First-principles data

Ru(CH3CH)Cp(CO)2 adsorbed on Ru(10-15) by rev-vdW-DF2 (remark: some starts fell apart, so it may be short-lived) -> net Bader charge of the adsorbate -1.17 e, work function change upon adsorption at one adsorbate per 1.69 nm² -0.37 eV, upper end of the adsorbate's harmonic vibrational spectrum 3124 cm^-1
SiClOH* on Si-terminated t-MoSi2(112) by rev-vdW-DF2 -> net Bader charge of the adsorbate -0.02 e, work function change upon adsorption at one adsorbate per 1.24 nm² -0.08 eV, upper end of the adsorbate's harmonic vibrational spectrum 3697 cm^-1
EtSH adsorbed on bare RuAl(110), coverage 1.00 per nm², intact by r²SCAN+rVV10 (remark: at best metastable, as a reacted form is lower in r2SCAN+rVV10) -> net Bader charge of the adsorbate -0.06 e, adsorbate-induced work function change -0.98 eV
HexSH adsorbed on hydroxylated anatase TiO2(001), with 4.7 terminal OH per nm², coverage 0.78 per nm², intact by r²SCAN+rVV10 (remark: the real surface's reconstruction is left out) -> net Bader charge of the adsorbate 0.13 e, vacuum level shift upon adsorption -0.57 eV
CH2N adsorbed on Rh(111) by rev-vdW-DF2 -> net Bader charge of the adsorbate -0.44 e, work function change upon adsorption at one adsorbate per 1.01 nm² -0.42 eV, upper end of the adsorbate's harmonic vibrational spectrum 3079 cm^-1
PFO adsorbed on the Mo(110) surface by rev-vdW-DF2 -> net Bader charge of the adsorbate -1.01 e, work function change upon adsorption at one adsorbate per 1.12 nm² 0.27 eV, upper end of the adsorbate's harmonic vibrational spectrum 789 cm^-1
MeNH2 adsorbed on fluorinated monoclinic HfO2(-111), with 18.3 F per nm², adsorbed without dissociation, 0.76/nm² by r²SCAN+rVV10 (remark: the surface is metastable, as it has a lower form; a bond of the surface opens) -> net Bader charge of the adsorbate 0.16 e, vacuum level shift upon adsorption -0.59 eV
CNH2 adsorbed on the Ir(111) surface by rev-vdW-DF2 -> net Bader charge of the adsorbate -0.11 e, work function change upon adsorption at one adsorbate per 1.03 nm² -0.86 eV, upper end of the adsorbate's harmonic vibrational spectrum 3533 cm^-1
adsorbed CH3CH2C on Ni/Si-terminated NiSi(111) by rev-vdW-DF2 -> net Bader charge of the adsorbate -1.60 e, work function change upon adsorption at one adsorbate per 1.16 nm² -0.30 eV, upper end of the adsorbate's harmonic vibrational spectrum 3008 cm^-1
adsorbed Co(PF3)4 on Al/Co-terminated CoAl(110) by rev-vdW-DF2 -> net Bader charge of the adsorbate -1.18 e, work function change upon adsorption at one adsorbate per 1.6 nm² 0.54 eV, upper end of the adsorbate's harmonic vibrational spectrum 857 cm^-1
Si3H8-adsorbed α-cristobalite SiO2 (101) surface, 4.9 single silanol groups/nm², adsorbed without dissociation, 0.61/nm² by r²SCAN+rVV10 (remark: some Bader basins are ill defined) -> net Bader charge of the adsorbate 0.02 e
Si(100)-(2×1) with one OH and one H on each dimer (OH all on the same side of the row) and adsorbed TiI4, adsorbed without dissociation, 0.85/nm² by r²SCAN+rVV10 -> net Bader charge of the adsorbate 0.02 e, vacuum level shift upon adsorption 0.68 eV
Ta(NtBu)(NEtMe)3 adsorbed on hydroxylated α-Al2O3(0001), with 15.3 bridging OH per nm², coverage 0.73 per nm², intact by r²SCAN+rVV10 -> net Bader charge of the adsorbate 0.03 e, vacuum level shift upon adsorption -0.12 eV
CH3F adsorbed on bare W(110), coverage 0.88 per nm², intact by r²SCAN+rVV10 -> net Bader charge of the adsorbate -0.04 e, adsorbate-induced work function change -0.72 eV
NH2 adsorbed on Mo/N-terminated β-Mo2N(001) by rev-vdW-DF2 -> net Bader charge of the adsorbate -0.49 e, work function change upon adsorption at one adsorbate per 1.08 nm² -0.23 eV, upper end of the adsorbate's harmonic vibrational spectrum 3441 cm^-1
Al(CH3)Cl adsorbed on the Cu(111) surface by rev-vdW-DF2 -> net Bader charge of the adsorbate 0.44 e, work function change upon adsorption at one adsorbate per 0.9 nm² -0.09 eV, upper end of the adsorbate's harmonic vibrational spectrum 3025 cm^-1